Within PET-OMat-S (machine-learned potential), a germanium-on-antimony substitution (Ge(Sb)) (site 2 of 2) in Ga2Al2As3Sb [Cm, no. 8] (sublattice concentration 1/6) is found to have a ΔE_sub of 0.3 eV.